Computed values

| Crystal | Symmetry | Theory | Net moment [μB per atom] |
|---|---|---|---|
| Sc4Ti2Cu8Be12Zn3 | I4/mmm | r2SCAN meta-GGA | 0.00 |
| Zn4In2O7 | P63/mmc | r2SCAN meta-GGA | 0.00 |
| strontium ruthenium arsenide Sr8Ru15As16 | P-4m2, tetragonal | r2SCAN meta-GGA | 0.00 |
| scandium manganese silicide ScMnSi | P-62m, hexagonal | SCAN | 0.00 |